First-principles data

formula, symmetry, case, functional, remark, result
InAlO3, R3m, -3% biaxial strain in the (11-20) plane, r2SCAN+rVV10, -, "elastic strain energy 20.30 meV atom⁻¹; average in-plane normal stress (+ tensile, − compressive) -9.581 GPa"
ordered Sn₀.₅Ge₀.₅O₂, #65, "+1% (001) biaxial strain, out-of-plane dimension fixed", PET-MAD-S 1.6 (machine-learned potential), -, "elastic strain energy 3.035 meV atom⁻¹; average in-plane normal stress (+ tensile, − compressive) 4.399 GPa"
Ca₂Ge, #62, "biaxial ε∥ = -0.5%, (001) plane", r2SCAN, -, "elastic strain energy 0.403 meV atom⁻¹; average in-plane normal stress (+ tensile, − compressive) -0.353 GPa"
GeSi5N8, I-4, +0.8% biaxial strain in the (001) plane, PBE, -, "elastic strain energy 1.322 meV atom⁻¹; average in-plane normal stress (+ tensile, − compressive) 2.761 GPa"
Te₂V₂O₉, #43, "biaxial ε∥ = -1.5%, (001) plane", PET-OMat-S (machine-learned potential), -, "elastic strain energy 1.117 meV atom⁻¹; average in-plane normal stress (+ tensile, − compressive) -0.864 GPa"
WGeSiO₆, #3, -1.5% axial strain in the [001] direction, PBE, -, elastic strain energy 0.531 meV atom⁻¹; applied uniaxial stress (σ > 0 for tension) -0.530 GPa
W₂MoS₃Se₃, -, "free-standing 2D crystal, +1% equibiaxial in-plane strain", PET-MAD-S 1.6 (machine-learned potential), -, elastic strain energy 3.051 meV atom⁻¹; average in-plane stress (tensile positive) 1.575 N/m
Tl2Al2SSe3, P3m1, -0.8% uniaxial strain along [1-100], PBE+D3(BJ), -, elastic strain energy 0.379 meV atom⁻¹; applied uniaxial stress (σ > 0 for tension) -0.529 GPa
Ag₃Zn₃CdSn, #25, "biaxial ε∥ = -0.8%, (100) plane", PBEsol, doubtful, elastic strain energy 0.886 meV atom⁻¹
ZrTiSe₂Te₂, -, "free-standing 2D crystal, +3% equibiaxial in-plane strain", r2SCAN, doubtful, elastic strain energy 15.43 meV atom⁻¹
HfZrTiSe6, -, "sheet, +1.5% biaxial strain in its plane", PBEsol, -, elastic strain energy 3.785 meV atom⁻¹; average in-plane stress (tensile positive) 1.183 N/m
Y₂ScInN₄, #8, -0.75% axial strain in the [100] direction, PET-OMAD-S (machine-learned potential), -, elastic strain energy 0.649 meV atom⁻¹; applied uniaxial stress (σ > 0 for tension) -2.095 GPa